optB88-vdW gives InAl3P2Sb2 (R3m) a transverse elastic wave velocity in the polycrystal of 2.880 km s⁻¹ and a Debye temperature from elastic constants of 317.6 K.
DFT (PBEsol) gives CaSnPbTe3 (Imm2) a transverse elastic wave velocity in the polycrystal of 1.969 km s⁻¹ and a Debye temperature from elastic constants of 204.9 K.
DFT (PBEsol) predicts that PbSi5C6 (C222, orthorhombic) has a transverse elastic wave velocity in the polycrystal of 5.460 km s⁻¹ and a Debye temperature from elastic constants of 797.6 K.
DFT (LDA) predicts that Li2ZnBr2Cl2 (Cmm2) has a transverse elastic wave velocity in the polycrystal of 1.524 km s⁻¹ and a Debye temperature from elastic constants of 179.9 K.
EAM (force field) gives AuCo3FeTi (R3m, rhombohedral) a transverse elastic wave velocity in the polycrystal of 2.562 km s⁻¹ and a Debye temperature from elastic constants of 362.2 K.
MACE-MPA-0 (machine-learned potential) predicts that AuIn4Sb4As (Imm2, orthorhombic) has a transverse elastic wave velocity in the polycrystal of 1.634 km s⁻¹ and a Debye temperature from elastic constants of 169.5 K.
PET-OMat-S (machine-learned potential) gives BeAl2Te2Se2 (P1) a transverse elastic wave velocity in the polycrystal of 2.432 km s⁻¹ and a Debye temperature from elastic constants of 270.2 K.
DFT (PBEsol) gives Ba2SnO4 (dibarium stannate) (Pbam, orthorhombic) a transverse elastic wave velocity in the polycrystal of 2.383 km s⁻¹ and a Debye temperature from elastic constants of 312.2 K.
HSE12s gives Cu2BaSiSe2Te2 (C2, monoclinic) a transverse elastic wave velocity in the polycrystal of 1.747 km s⁻¹ and a Debye temperature from elastic constants of 191.0 K.
SevenNet-l3i5 (machine-learned potential) predicts that Zn2Sn2AsBiSb2 (C2) has a transverse elastic wave velocity in the polycrystal of 1.407 km s⁻¹ and a Debye temperature from elastic constants of 149.2 K.
N12 predicts that ZnGa2Te2Se2 (C2) has a transverse elastic wave velocity in the polycrystal of 2.049 km s⁻¹ and a Debye temperature from elastic constants of 225.1 K.
DFT (r2SCAN) gives Ba2PSbO6 (Fm-3m, cubic) a transverse elastic wave velocity in the polycrystal of 3.408 km s⁻¹ and a Debye temperature from elastic constants of 479.6 K.